conversion of [Cu(H₂O)₆]²⁺ to the neutral complex [Cu(C₄H₄O₄)(H₂O)₅] in aqueous solution by uptake of C₄H₄O₄²⁻ and loss of H₂O, ligand, in any protonation state: succinate by LC-ωPBE-D3(BJ)/SMD//B3LYP-D4 with no outer waters (remark: the same calculation in ωB97M-V/SMD missed its lab check; the method's mean absolute error on like measurements is 8.8 log units) → log10 of the binding constant at 25 °C 15.1
substitution of Cl⁻ for H₂O in [InCl₂(H₂O)₄]⁺ to form [InCl₃(H₂O)₃] in aqueous solution by ωB97M-V/C-PCM//B3LYP-D4 with no outer waters (remark: the same calculation in ωB97M-V/SMD missed its lab check) → log10 of the binding constant at 25 °C 9.4
reaction [Sn(H₂O)₅]²⁺ + C₃H₃N₂⁻ ⇌ [Sn(C₃H₄N₂)(OH)(H₂O)₂]⁺ + 2 H₂O in aqueous solution, ligand, in any protonation state: pyrazole by PBE0-D3(BJ)/SMD//B3LYP-D4 with no outer waters (remark: the same calculation in ωB97M-V/SMD missed its lab check; the method's mean absolute error on like measurements is 8.8 log units) → log10 of the binding constant at 25 °C 23.5
anation of [HfCl₅(H₂O)]⁻ by Cl⁻ to [HfCl₆]²⁻ in aqueous media (leaving group H₂O) by PBE0-D3(BJ)/SMD//B3LYP-D4 with 12 explicit outer waters (remark: the same calculation in ωB97M-V/SMD missed its lab check; the method's mean absolute error on like measurements is 2.2 log units) → log10 of the binding constant at 25 °C -6.9